The added Y atom (originally bonded to 6 F) carrying 3 Cl (the surface has 3 F fewer) on YF3(010) with a single YF3 unit added (1.66 nm² supercell) was studied in r2SCAN+rVV10 (remark: a state may be metastable), where its Bader charge of the Y atom equals 2.27 e, its total Bader charge of the ligands equals -2.22 e, its outward displacement of the Y atom equals 0.16 Å, its length of the Y atom's shortest bond to the surface equals 2.10 Å and its number of the Y atom's remaining bonds to the surface equals 3.